Simulation summary

r2SCAN+rVV10 with HSE06 band edges gives a TmAu(110) [Pm3̄m]/SnO₂(110) [P4₂/mnm] Schottky contact (remark: this method failed a lab check: a barrier's change between two metals on one substrate; 4f levels left out) an n-SBH of -0.520 eV and a p-SBH of 3.37 eV.

r2SCAN with hybrid band edges predicts that amorphous Si0.7Sr0.3O1.7 on GaN (remark: a learned potential made the glass; this method failed a lab check: barrier for electrons) has an electron injection barrier of 3.13 eV.

r2SCAN+rVV10 with HSE06 band edges predicts that a Cu₃Sn(100) [Pmmn]/GeO₂(101̄0) [P3₁21] Schottky contact (remark: this method failed a lab check: a barrier's change between two metals on one substrate) has an n-SBH of 1.69 eV and a p-SBH of 3.74 eV.

r2SCAN+rVV10 with HSE06 band edges gives a MoC(101̄0) [P6̄m2]/In₂O₃(110) [Ia3̄] Schottky contact (remark: this method failed a lab check: a barrier's change between two metals on one substrate) an n-SBH of -0.292 eV and a p-SBH of 2.90 eV.

r2SCAN with hybrid band edges predicts that amorphous Si0.8Ti0.2O2 on GaN (remark: a learned potential made the glass; this method failed a lab check: barrier for electrons) has an electron injection barrier of 2.22 eV.

r2SCAN with HSE06 band edges predicts that NiAs on InAs(001) (remark: this method failed a lab check: a barrier's change between two contacts on one III–V crystal; this method failed a lab check: a barrier's change between two nitrides or other such compounds on Si or Ge) has an n-SBH of -0.397 eV and a p-SBH of 0.647 eV.

r2SCAN with HSE06 band edges predicts that MoSi2 on Si(001) has an n-SBH of 0.632 eV and a p-SBH of 0.487 eV. Experimentally, MoSi2 on Si has a Schottky barrier for electrons of 0.55 eV (n-type Si) and a Schottky barrier for holes of 0.55 eV (p-type).

r2SCAN+rVV10 with HSE06 band edges gives a Mo₂B(001) [I4/mcm]/BaO(100) [Fm3̄m] Schottky contact (remark: this method failed a lab check: a barrier's change between two metals on one substrate) an n-SBH of 1.07 eV and a p-SBH of 2.16 eV.